Calculated properties

Compound & Space group & Functional & Lowest principal resistivity ρ_min at 300 K (phonon scattering only) [μΩ-cm] & Electrical resistivity anisotropy ratio (max/min) & Phonon contribution to the resistivity at 77 K (Ziman formula, r2SCAN meta-GGA) [μΩ-cm] & r2SCAN relative temperature coefficient of the electron-phonon resistivity, d(ln ρ)/dT, at 300 K [% per K] & τ_Drude (300 K, r2SCAN) [fs] & ħω_p (r²SCAN) [eV] \\
\hline
LiPt₂In₄ & P4/mmm & r²SCAN & 7.07 & 1.04 & 1.45 & 0.35 & 11.9 & 7.59 \\